Simulation summary

We ran vdW-DF2 on MoReS4 (molybdenum rhenium sulfide) in Cm (remark: doubtful: it includes the strain energy of another functional's geometry) and found that its formation energy per atom is -0.6 eV/atom.
We ran PET-OMAD-S (machine-learned potential) on the Ru-Rh-Pt compound Ru2Rh3Pt2 in C2/m and found that its formation energy per atom is 0.0 eV/atom.
We ran optB86b-vdW on Ni5PdGe3 in Amm2 (remark: doubtful: it includes the strain energy of another functional's geometry) and found that its formation energy per atom is -0.3 eV/atom.
We ran r²SCAN on CuAgTlAlS4 in I-4 and found that its formation energy per atom is -0.6 eV/atom.
When hexagonal TiB2 is calculated with SevenNet-0 (machine-learned potential), the formation energy per atom is -1.1 eV/atom. Experimentally, TiB2 (P6/mmm) has a formation enthalpy of -305 kJ/mol (hexagonal).
When Hf3Ni2Si2Ge2 in Cm is calculated with TM (remark: doubtful: it includes the strain energy of another functional's geometry), the formation energy per atom is -0.8 eV/atom.
When Na4Ag2SbBi in Amm2 is calculated with r²SCAN, the formation energy per atom is -0.4 eV/atom.
When RaCd2As2 in P-3m1 is calculated with TM (remark: doubtful: it includes the strain energy of another functional's geometry), the formation energy per atom is -0.6 eV/atom.
We ran LDA on InGeTe3 in P-31m (remark: doubtful: it includes the strain energy of another functional's geometry) and found that its formation energy per atom is -0.2 eV/atom.
When Sc3Pd2Al4 in P-6 is calculated with PBEsol, the formation energy per atom is -0.8 eV/atom.
We ran r²SCAN on La6CuSe5 in C2/m and found that its formation energy per atom is -1.9 eV/atom.
We ran r²SCAN on Au2AsPO8 in C2 and found that its formation energy per atom is -1.1 eV/atom.
We ran PBEsol on Ba6HfO8 (barium hafnium oxide) in Fm-3m and found that its formation energy per atom is -2.9 eV/atom.
When Ag2HgGeS3Se in Cm is calculated with r2SCAN+SOC (remark: doubtful: it includes the strain energy of another functional's geometry), the formation energy per atom is -0.3 eV/atom.
We ran MACE-MPA-0 (machine-learned potential) on Ta2WB6 (tantalum tungsten boride) in R-3m and found that its formation energy per atom is -0.5 eV/atom.
We ran AM05 on MgHgI2 in R-3m (remark: doubtful: it includes the strain energy of another functional's geometry) and found that its formation energy per atom is -0.7 eV/atom.
We ran r²SCAN on TiSnS3Se in Imm2 and found that its formation energy per atom is -0.9 eV/atom.
When ScTiCo2 in Fm-3m is calculated with LDA (remark: doubtful: it includes the strain energy of another functional's geometry), the formation energy per atom is -0.4 eV/atom.
When monoclinic BaIrO3 in C2/m is calculated with SevenNet-l3i5 (machine-learned potential), the formation energy per atom is -1.6 eV/atom.
When the Sc-Ru-In compound Sc2RuIn in P4/mmm is calculated with r²SCAN, the formation energy per atom is -0.7 eV/atom.
We ran PET-OMat-S (machine-learned potential) on In2GaS4 (indium gallium sulfide) in P21/m (remark: doubtful: it includes the strain energy of another functional's geometry) and found that its formation energy per atom is -0.5 eV/atom.
We ran PBEsol on the Ba-Zn-In compound Ba5ZnIn2 in Pbam and found that its formation energy per atom is -0.3 eV/atom.
When TaW3S2Se6 in P-6m2 is calculated with optB88-vdW, the formation energy per atom is -0.7 eV/atom.
We ran MACE-MPA-0 (machine-learned potential) on Sn2Si3Ge in P21 and found that its formation energy per atom is 0.2 eV/atom.